First-principles data

r2SCAN+SOC run on BaSrPtSi(11-20) [R3m], film 4.3 angstroms in thickness finished: work function = 2.58 eV
SOGGA run on Ca5Au4Ge(101) [P4/mmm], film 10.4 angstroms in thickness finished: work function = 3.34 eV
WC run on Ti3W(001) [Cmcm], film 6.6 angstroms in thickness finished: work function = 3.93 eV
GGA-PBEsol run on LaZn4(110) [Cmcm], film 5.3 angstroms in thickness finished: work function = 3.55 eV
HSE06 run on Sc2ZrO(10-10) [P63/mmc], film 10.9 angstroms in thickness finished: work function = 2.75 eV
r²SCAN run on LaRhPdP2(100) [P4/nmm], film 8.4 angstroms in thickness finished: work function = 4.03 eV
mBEEF run on Ti2Ir(100) [I4/mmm], film 7.6 angstroms in thickness finished: work function = 3.83 eV
HSE06 run on Ta3WMo2(110) [P4/mmm], film 4.5 angstroms in thickness finished: work function = 4.65 eV
HSE06 run on Hf2MnIr(110) [P4/mmm], film 11.2 angstroms in thickness finished: work function = 4.19 eV
vdW-DF2 run on BaAgCrTe3(001) [P21/m], film 9.5 angstroms in thickness (remark: doubtful) finished: work function = 5.19 eV
r²SCAN run on FeCo3(100) [I4/mmm], film 8.7 angstroms in thickness finished: work function = 4.38 eV
GGA-PBEsol run on L12 Fe3Ni(111) [Pm-3m], film 6.0 angstroms in thickness finished: work function = 5.06 eV
r²SCAN run on HfTaNiSi2(010) [C2/m], film 7.6 angstroms in thickness finished: work function = 4.45 eV
LDA run on SrNiGe2(001) [Cmcm], film 4.2 angstroms in thickness finished: work function = 3.12 eV
HSE06 run on NiZrGeAs(100) [P4/nmm], film 5.6 angstroms in thickness finished: work function = 4.53 eV
HSE12s run on Y3Ag8, (001) slab, t_film ≈ 11 Å, surface ∥ parent {210}_cubic finished: work function = 3.92 eV